PtPdNi2 (space group R-3m), Co substituting for Ni (next to 9 Ni and 3 Pd), 25% Co | N12 | electronic density of states near the Fermi level (within about 0.4 eV) 1.453 states/eV per atom | spin polarization ratio near the Fermi energy -43.28 % | net spin magnetization integrated over the cell 4.066 μB | largest on-site spin moment 1.767 μB
Nb2VSi2 (space group P4/mbm) | PET-OMat-S (machine-learned potential) | ΔH_f -0.61 eV atom⁻¹
trigonal Al3AgSc3Ge2 (space group P31m), neutral Al-on-Sc antisite defect (Al(Sc)), 27-atom cell, from the pure elements | r2SCAN+SOC | defect formation energy 2.40 eV
Cs2RbScF6, (110) film, about 13 Å thick (on the ordered crystal's own axes), with H for the outermost F | LDA | E_vac − E_VBM 4.56 eV
tetragonal Cu2AgMg3 (space group P4/mmm), neutral vacant Cu site (Va(Cu)), 24-atom cell | r²SCAN | electronic density of states near the Fermi level (within about 0.4 eV) 0.309 states/eV per atom
trigonal HfScN (11-20) (space group P3m1), 6.4 Å film | PBEsol | calculated band gap 0.00 eV
Zn4SiGe3O12 (space group Cm) | HSE06 | calculated band gap 4.67 eV
tetragonal Ru3Nb (100) (space group I4/mmm), 5.8 Å film | optB88-vdW | calculated band gap 0.00 eV; vs measured: bulk Ru3Nb (phase not stated): band gap = 0 eV (a metal, no gap)